1. ordered Sn0.75Ge0.25S, free-standing 2D crystal: revPBE (remark: doubtful) electron affinity 3.16 eV
2. wolframite-type ScTaO4 (P2/c), (001) surface, 7.7 Å film: PBEsol electron affinity 3.54 eV
3. ordered InBr0.75Cl0.25, free-standing 2D crystal: PBE (remark: doubtful) electron affinity 2.57 eV
4. rutile F2Mg (101) surface, 5.2 Å thick film: PBE electron affinity 2.50 eV
5. ordered Sn0.25Si0.25Ge0.5 (110) surface (I-42d), hydrogen-terminated film, 8.3 Å thick: PBE electron affinity 3.58 eV
6. Te2W (R3m), free-standing 2D crystal, 2L: PBE0@PBE (remark: doubtful) electron affinity 3.10 eV
7. GaSe, neutral vacancy on the selenium sublattice in a sheet, periodic cell with 36 atoms: r²SCAN electron affinity 4.59 eV
8. zinc-blende BP (F-43m), (110) surface, 6.4 Å film: PBE electron affinity 5.14 eV